{"formula": "Tl2AcInTe4", "sg": "I-42m", "xc": "r2SCAN+rVV10", "modulus of rigidity (G) [GPa]": 9, "modulus of elasticity [GPa]": 25}
{"formula": "Mn1 Ni1 Se2", "sg": "P-3m1, #164", "xc": "r²SCAN", "E(lowest non-FM order) − E(FM) [meV per magnetic atom]": 109}
{"formula": "B2 Mn1 V1", "sg": "Pmc21, #26", "xc": "r²SCAN", "mass per unit volume [g/cm^3]": 6.01, "decomposition energy ΔEd (compound minus competing phases) [meV per atom]": 50, "cohesive energy of the solid [eV/atom]": 5.71, "DOS at the Fermi level [per eV per atom]": 0.31}
{"formula": "cupric chromate (CuCrO4)", "sg": "Cmcm, #63", "xc": "r2SCAN+U", "mean atomic volume [Å³ per atom]": 11.6}
{"formula": "SnSiO3", "sg": "Pm-3m", "xc": "GGA-PBE", "calculated minimum direct band gap [eV]": 2.19}
{"formula": "calcium superoxide (Ca(O2)2)", "sg": "P42/mnm, #136", "xc": "r²SCAN", "mean atomic volume [Å³ per atom]": 15.0}
{"formula": "Mn2 Si2 Y1", "sg": "I4/mmm, #139", "xc": "r²SCAN", "mass per unit volume [g/cm^3]": 5.36, "decomposition energy ΔEd (compound minus competing phases) [meV per atom]": -49, "cohesive energy of the solid [eV/atom]": 4.61, "DOS at the Fermi level [per eV per atom]": 0.38, "experimental value": "density = 5.18 g/cm³ (ThCr2Si2 type, powder, 293 K, from lattice constants, neutron diffraction)"}
{"formula": "C6 I3 N3 O6", "sg": "C2/c, #15", "xc": "r2SCAN+D4", "calculated VBM–CBM gap [eV]": 2.11}
{"formula": "Lu2 O9 Pm4", "sg": "C2/m, #12", "xc": "r²SCAN", "mean atomic volume [Å³ per atom]": 14.6}
{"formula": "F5 Fe2 K1 O1", "sg": "P4/mmm, #123", "xc": "r2SCAN+U", "E(lowest non-FM order) − E(FM) [meV per magnetic atom]": -232}
{"formula": "As1 Fe7", "sg": "Im-3m, #229", "case": "double counting: fixed, kelvin: 600", "xc": "PBEsol+DMFT at 600 K with a fixed double counting, paramagnetic", "DMFT gap in the paramagnetic phase [eV]": 0.0, "maximum persistent local magnetic moment along one axis in the paramagnetic state (DMFT) [μ_B]": 2.3, "highest DMFT-calculated instantaneous local moment along the quantization axis [μ_B]": 2.61}
{"formula": "Mg3 P2 Te1", "sg": "P6322, #182", "xc": "r2SCANh", "formation energy [eV/atom]": -0.64}
{"formula": "layered lithium niobite", "xc": "HSE", "calculated VBM–CBM gap [eV]": 2.41}
{"formula": "lanthanum strontium aluminate (SrLaAlO4)", "sg": "I4mm, #107", "xc": "HSE", "calculated minimum direct band gap [eV]": 4.77}
{"formula": "Mg2NiF6", "sg": "P-31m", "xc": "r2SCAN+U", "magnetic moment [Bohr magnetons per atom]": 0.00}
{"formula": "P1 Ti3", "sg": "Pnma, #62", "xc": "r²SCAN", "mass per unit volume [g/cm^3]": 4.68, "cohesive energy of the solid [eV/atom]": 5.25, "DOS at the Fermi level [per eV per atom]": 0.969, "experimental value": "P1 Ti3 (P42/n): density = 4.64 g/cm³ (X-ray)"}